Simulation summary

compound; system; functional; remark; isotropic ¹¹⁵In HFCC [MHz]; ¹¹⁵In hyperfine coupling tensor principal component (smallest in magnitude) [MHz]; principal value of A(¹¹⁵In) with the second-largest magnitude [MHz]; strongest principal hyperfine coupling to the indium-115 nucleus [MHz]
amorphous InGaZnO4 (cooled at 270 K/ps); "In atom (neighbours O at 2.05, 2.14, 2.17, 2.22 and 2.27 Å; nearest metal In at 3.22 Å; 4.26 Å from the defect) at an O vacancy (charge +1; the missing O was bonded to 3 In and 1 Ga; nearest metals In at 1.5 Å, In at 2.1 Å, In at 2.4 Å, Ga at 2.8 Å and In at 3.6 Å)"; r2SCAN; "not checked against measurements; a learned potential made the glass; this method's Ga and In couplings were 30 to 70% too small in two measured radicals; the isotropic part lacks core polarization; this form is never the stable one in HSE06"; 169; 164; 165; 176